{"compound": "MoBr4", "space_group": "C2/m", "system": "Se substituting for Br (site 1 of 3), 1 in 24", "method": "r2SCAN", "net spin moment of the cell [μB]": 5, "largest spin moment on one atom [μB]": 0.821}
{"compound": "Ba3NF3", "space_group": "P2_1/m, monoclinic", "system": "N-site Se, 1 in 4", "method": "optB88-vdW", "remark": "doubtful: the moment doesn't fit the electron count, so bands are partly filled on this k-mesh", "net spin moment of the cell [μB]": 0.704, "largest spin moment on one atom [μB]": 0.143}
{"compound": "ilmenite ZnSnO3", "system": "Sn-site Cr, 1 in 8", "method": "PBEsol", "net spin moment of the cell [μB]": 2, "largest spin moment on one atom [μB]": 1.690}
{"compound": "ilmenite CdSnO3", "space_group": "R-3", "system": "Gd substituting for Cd, 1 in 8", "method": "GAM", "remark": "doubtful", "net spin moment of the cell [μB]": 6.957, "largest spin moment on one atom [μB]": 6.692}